Simulation summary

1. hcp Ba, (0001) slab, 14.2 Å film: DFT (LDA) density of states within about 0.2 eV of the Fermi level 1.704 states/eV per atom
2. Au4Si (C2221, no. 20), (110) slab, 14.0 Å film: mBEEF (remark: doubtful) density of states within about 0.2 eV of the Fermi level 0.166 states/eV per atom
3. TiNbMoAl (P4mm), (110) surface, 4.6 Å film: r2SCAN+D3(BJ)-ATM+SOC density of states within about 0.2 eV of the Fermi level 1.165 states/eV per atom
4. Ru4Rh3 (P63/m, no. 176), (0001) slab, 4.3 Å film: DFT-PBEsol density of states within about 0.2 eV of the Fermi level 1.438 states/eV per atom